{"compound": "pair of neutral Ca and Cd atoms in vacuum", "system": "lowest electronic state found, classical scattering by the repulsive part of the potential, Cd striking Ca at rest, by laboratory energy", "method": "scalar-relativistic r2SCAN", "remark": "not checked against measurements", "nuclear contribution to the stopping cross section at 380 eV [eV Å²]": 637, "nuclear contribution to the stopping cross section at 1141 eV [eV Å²]": 1140, "nuclear contribution to the stopping cross section at 3805 eV [eV Å²]": 2030, "nuclear contribution to the stopping cross section at 11415 eV [eV Å²]": 3060}
{"compound": "pair of neutral Xe and W atoms in vacuum", "system": "lowest electronic state found, classical scattering by the repulsive part of the potential, Xe striking W at rest, by laboratory energy", "method": "scalar-relativistic r2SCAN", "remark": "not checked against measurements", "nuclear contribution to the stopping cross section at 171 eV [eV Å²]": 499, "nuclear contribution to the stopping cross section at 514 eV [eV Å²]": 954, "nuclear contribution to the stopping cross section at 1714 eV [eV Å²]": 1800, "nuclear contribution to the stopping cross section at 5143 eV [eV Å²]": 3030}
{"compound": "pair of neutral Na and Te atoms in vacuum", "system": "lowest electronic state found, classical scattering by the repulsive part of the potential, Te striking Na at rest, by laboratory energy", "method": "scalar-relativistic r2SCAN", "remark": "not checked against measurements", "nuclear contribution to the stopping cross section at 655 eV [eV Å²]": 619, "nuclear contribution to the stopping cross section at 1965 eV [eV Å²]": 1120, "nuclear contribution to the stopping cross section at 6550 eV [eV Å²]": 1850}
{"compound": "pair of neutral N and Br atoms in vacuum", "system": "lowest electronic state found, classical scattering by the repulsive part of the potential, Br striking N at rest, by laboratory energy", "method": "scalar-relativistic r2SCAN", "remark": "not checked against measurements", "nuclear contribution to the stopping cross section at 670 eV [eV Å²]": 429, "nuclear contribution to the stopping cross section at 2011 eV [eV Å²]": 748, "nuclear contribution to the stopping cross section at 6705 eV [eV Å²]": 1140, "nuclear contribution to the stopping cross section at 20114 eV [eV Å²]": 1490}
{"compound": "pair of neutral Nb and Pt atoms in vacuum", "system": "lowest electronic state found, classical scattering by the repulsive part of the potential, Pt striking Nb at rest, by laboratory energy", "method": "scalar-relativistic r2SCAN", "remark": "not checked against measurements", "nuclear contribution to the stopping cross section at 310 eV [eV Å²]": 668, "nuclear contribution to the stopping cross section at 930 eV [eV Å²]": 1350, "nuclear contribution to the stopping cross section at 3100 eV [eV Å²]": 2680, "nuclear contribution to the stopping cross section at 9299 eV [eV Å²]": 4500}
{"compound": "pair of neutral He and Hf atoms in vacuum", "system": "lowest electronic state found, classical scattering by the repulsive part of the potential, He striking Hf at rest, by laboratory energy", "method": "scalar-relativistic r2SCAN", "remark": "not checked against measurements", "nuclear contribution to the stopping cross section at 102 eV [eV Å²]": 7.55, "nuclear contribution to the stopping cross section at 307 eV [eV Å²]": 11.7, "nuclear contribution to the stopping cross section at 1022 eV [eV Å²]": 16.7, "nuclear contribution to the stopping cross section at 3067 eV [eV Å²]": 20.3}
{"compound": "pair of neutral Be and P atoms in vacuum", "system": "lowest electronic state found, classical scattering by the repulsive part of the potential, Be striking P at rest, by laboratory energy", "method": "scalar-relativistic r2SCAN", "remark": "not checked against measurements", "nuclear contribution to the stopping cross section at 129 eV [eV Å²]": 72.9, "nuclear contribution to the stopping cross section at 387 eV [eV Å²]": 104, "nuclear contribution to the stopping cross section at 1291 eV [eV Å²]": 135, "nuclear contribution to the stopping cross section at 3873 eV [eV Å²]": 131}
{"compound": "pair of neutral O and Ca atoms in vacuum", "system": "lowest electronic state found, classical scattering by the repulsive part of the potential, Ca striking O at rest, by laboratory energy", "method": "scalar-relativistic r2SCAN", "remark": "not checked against measurements", "nuclear contribution to the stopping cross section at 351 eV [eV Å²]": 294, "nuclear contribution to the stopping cross section at 1052 eV [eV Å²]": 523, "nuclear contribution to the stopping cross section at 3505 eV [eV Å²]": 799, "nuclear contribution to the stopping cross section at 10515 eV [eV Å²]": 955}